Simulation summary

crystal & system & functional & remark & lower bound on the base-10 logarithm of the uptake rate on W(110) relative to SiOCH at 150 °C & upper end of the range of log10(rate on W(110) / rate on SiOCH) for uptake at 150 °C \\
\hline
bare W(110) versus methylated amorphous SiO$_{2}$ (a model of SiOCH), with 2.8 Si-CH$_{3}$ and 1.4 OH per nm² & initial uptake of bis(ethylcyclopentadienyl)ruthenium after the inhibitor bis(dimethylamino)dimethylsilane (100 Pa; a layer with a one-molecule gap in each cell wherever it stays, which leaves SiOCH with none), partial pressure of the precursor: 10 Pa & transition-state theory on r2SCAN+rVV10 (no better than guessing on published processes) & this method missed its lab check on sticking probabilities; first steps on ideal surfaces, not a film's selectivity; one patch of a glass that a learned potential made; the limits are for a further step that takes 1 s or no time; the slab may have a lower form; this approach missed its lab check on selectivity; uptake on SiOCH may be too high; uptake on W(110) may be too high & 18.8 & 22.8 \\